We ran r2SCAN meta-GGA on La2O4 in Amm2, orthorhombic and found that its hole mass along the a-axis is 0.95 m_0, its m*h,∥c is 1.8 m_0 and its mh* (∥ b) is 2.3 m_0.